- (010)-oriented 180° domain boundary in polar orthorhombic ZrO2, space group Pca2_1, with the tetragonal pattern kept and the polar layers in register: HSE06 on r²SCAN+rVV10 geometries (remark: not checked against measurements) DW energy 282.5 mJ/m², barrier for the whole wall to move one step, with oxygen staying in its cation tetrahedron 11.3 mJ/m²
- the 180° domain wall on (110) in polar orthorhombic (Pca21) Hf0.5Zr0.5O2, a twin that exchanges a and b, by the operation (b,-a,-c), cations ordered in planes that alternate along c: HSE06 on r²SCAN+rVV10 geometries (remark: not checked against measurements; the cell's two walls differ) DW energy 488.7 mJ/m², barrier for the whole wall to move one step, with oxygen staying in its cation tetrahedron 96.5 mJ/m²
- the 180° domain wall on (100) in polar orthorhombic (Pca21) HfO2, with the tetragonal pattern kept and the polar layers shifted by half a cell, strained across the polar axis by 0% along a and +1.5% along b: r²SCAN+rVV10 (remark: not checked against measurements) DW energy 432.7 mJ/m², barrier for the whole wall to move one step, with oxygen staying in its cation tetrahedron 4.6 mJ/m², field that eliminates the Peierls barrier for rigid wall motion at 0 K, with oxygen retained in its cation tetrahedron 0.64 MV/cm, change in polarization across the wall, with oxygen staying in its cation tetrahedron 103.8 μC/cm2, normal expansion at the domain wall, δ⊥ 19 pm